Q: What does r2SCAN meta-GGA give for U2N2S in P-3m1?
A: The electrons per atom (filled shells, U 6d) is 1.8, the band centre from the Fermi level (filled shells, U 6d) is -4.25 eV, the electrons per atom (filled shells, U 5f) is 2.8, the band centre from the Fermi level (filled shells, U 5f) is -1.29 eV, the electrons per atom (filled shells, N 2p) is 3.7 and the band centre from the Fermi level (filled shells, N 2p) is -3.82 eV.

Task: estimate the r2SCAN meta-GGA result for Ag6Zn5Al in Cmmm.
Answer: elastic constant (C11) 176 GPa, elastic constant (C12) 47.0 GPa, elastic constant (C13) 106 GPa, elastic constant (C22) 176 GPa, elastic constant (C23) 106 GPa and elastic constant (C33) 112 GPa

Task: estimate the r2SCAN meta-GGA result for V4Mo3Mn in P4/mmm.
Answer: elastic constant (C11) 336 GPa, elastic constant (C12) 94.7 GPa, elastic constant (C13) 99.8 GPa, elastic constant (C33) 339 GPa, elastic constant (C44) 56.6 GPa and elastic constant (C66) 60.5 GPa

Q: What does HSE06 hybrid DFT give for SmTbGeCl2 in P3m1 (remark: 4f levels left out)?
A: The calculated band gap is 0.37 eV.

Q: What does r2SCAN meta-GGA give for Sc3AgAl in Cmcm?
A: The log moment slope with log volume is -0.42 and the hydrostatic bulk modulus is 75.3 GPa.

Q: What does r2SCAN meta-GGA give for Zn4InGaO7 in P63/mmc?
A: The field gradient Vzz (In) is 6.83 ×10²¹ V/m², the field gradient's asymmetry (In) is 0.00, the quadrupole coupling size (In) is 127 MHz, the highest NQR line (In) is 21.2 MHz, the field gradient Vzz (Ga) is -4.35 ×10²¹ V/m² and the field gradient's asymmetry (Ga) is 0.00.

Task: estimate the r2SCAN meta-GGA result for AlZr4N2S in P-6m2.
Answer: interband ε2 (0.5 eV) 49, interband ε2 (0.75 eV) 42, interband ε2 (1 eV) 36, interband ε2 (1.25 eV) 24, interband ε2 (1.5 eV) 22 and interband ε2 (2 eV) 18

Task: estimate the r2SCAN shifted to the HSE06 gap result for monoclinic Rb2KInF6.
Answer: onset of direct absorption at 1 per μm 8.04 eV, calculated onset above band gap 0.38 eV, onset of direct absorption at 10 per μm 8.44 eV, direct absorption at 589 nm 0.00 per μm and efficiency of an ideal solar cell 0.5 μm thick by direct absorption 0.0 %

Task: estimate the r2SCAN meta-GGA result for ordered Ba0.6Ca0.4 in Cmcm.
Answer: resistivity times mean free path along worst axis 256 ×10⁻¹⁶ Ω m² and spin polarisation of current 62 %

Q: What does r2SCAN meta-GGA give for CaFe2P2 in I4/mmm?
A: The interband ε2 (3 eV) is 9.6 and the interband ε2 (5 eV) is 8.9.

Q: What does r2SCAN+SOC give for Rb3KTl2Cl6 in C2/m?
A: The valence spin splitting is 0.00 meV, the valence spin splitting coefficient α is 0.00 eV Å, the conduction spin splitting is 0.00 meV and the conduction spin splitting coefficient α is 0.00 eV Å.

Task: estimate the r2SCAN+rVV10 result for Sr4GeI4 in C2/m.
Answer: hole mass (along b) 0.33 m_e, hole mass (at 8° from a) 16 m_e and hole mass (at 8° from the normal to the ab plane) 28 m_e

Task: estimate the r2SCAN meta-GGA result for tin-119 Mössbauer spectra of ordered Hf1.5Ti0.5SnC in P3m1.
Answer: mean isomer shift against CaSnO3 or SnO2 2.02 mm/s

Q: What does GW (G₀W₀@r2SCAN) give for Sr3In2P4 in Pnnm?
A: The calculated band gap is 1.54 eV.

Q: What does r2SCAN meta-GGA give for Ni5ZnB2 in Immm?
A: The quadrupole coupling size (B) is 0.294 MHz and the highest NQR line (B) is 0.150 MHz.

Task: estimate the r2SCAN+rVV10 result for BaAs in Immm.
Answer: electron mass (along b) 0.32 m_e, electron mass (along c) 0.61 m_e and electron mass (along a) 0.62 m_e